Calculated properties

Formula & Symmetry & Case & Theory & Result \\
\hline
NiSeS(001) & P2$_{1}$3, #198 & d$_{slab}$ = 5.7 Å & HISS & E$_{vac}$ − E$_{VBM}$ 6.39 eV \\
Pb3SnS4 & P21/m & (010) surface, 8.3 Å film & DFT (PBEsol) & computed bandgap 1.22 eV \\
Ti$_{5}$NbRu$_{6}$(001) & Immm, #71 & d$_{slab}$ = 6.5 Å & DFT (PBEsol) & computed bandgap 0.00 eV \\
Sb4SeTe5 & Imm2 & - & MACE-MPA-0 (machine-learned potential) & mean atomic volume 31.3 Å³ per atom \\